Simulation summary

Calculations on NbNi$_{4}$Al intermetallic (C2/m) with r²SCAN yield a heat of formation of -0.33 eV per atom.

Calculations on Ra$_{4}$CmIr$_{3}$O$_{12}$ (C2/m) with r²SCAN yield a heat of formation of -2.14 eV per atom.

Calculations on NiIrTe$_{4}$ (nickel iridium telluride) (P2/m) with r²SCAN+rVV10 yield a heat of formation of -0.29 eV per atom.

Calculations on AuBaGaPdSn (P4/nmm) with r²SCAN yield a heat of formation of -0.69 eV per atom.